Q: What does ωB97M-V//ωB97X-D3(BJ) give for gaseous HfHCl3 (name: trichlorohydridohafnium) (remark: not checked against measurements)?
A: The vertical ionization energy is 11.76 eV, the adiabatic ionization energy is 10.73 eV, the vertical electron affinity is 0.61 eV, the adiabatic electron affinity is 1.00 eV and the anion vertical detachment energy is 1.93 eV.

Task: estimate the LAK on r2SCAN geometries result for an In atom (bonded to 5 O at 2.05 to 2.59 Å) in amorphous InGaZnO4 of low density (5.53 g/cm³) (defect-free, quenched sample 8) (remark: such values missed their lab check, which had only other elements; a learned potential made the glass; the sign means little, as η is near 1).
Answer: quadrupole coupling C_Q of ¹¹⁵In -276 MHz